Computed values

| compound | symmetry | case | functional | calculated E$_{gap}$ [eV] |
|---|---|---|---|---|
| NbMo$_2$Si$_6$ | C222 | -2% (001) biaxial strain | r²SCAN | 0.00 |